Calculated properties

formula, space group, case, method, calculated electronic band gap [eV], observed
Zr₂C, P3̄m1, on the lattice of Ti2C, HSE, 0.0, -
Y3Lu3Ta2O14, C2, +3.6% shear strain between [010] and [001], GGA-PBEsol, 3.3, -
chalcopyrite CdGeAs₂, -, "+1.5% biaxial strain in the (110) plane, other dimensions held", GGA-PBEsol, 0.0, "unstrained CdGeAs2 (chalcopyrite, I-42d): band gap = 0.53 eV (298 K)"
U₂Mn, P6/mmm, -, GGA-PBEsol, 0.0, -